Simulation summary

With r2SCAN+rVV10, we obtain for the reaction O-Co(acac)2* + H2O → O-Co(OH)(acac)* + Hacac (co-reactant's ligand exchange; following O-H* + Co(acac)3 → O-Co(acac)2* + Hacac; the grafted Co is bonded to one O and one OH of the surface) on OH-terminated α-cristobalite SiO₂(101), 4.9 single SiOH/nm² (1.63 nm² slab cell) (remark: this method missed its lab check on barriers; a lower path may exist; a spin crossing wasn't calculated) a transition-state energy relative to the adsorbed state of 1.00 eV and a reverse barrier height with respect to the products in their adsorbed state of 0.02 eV.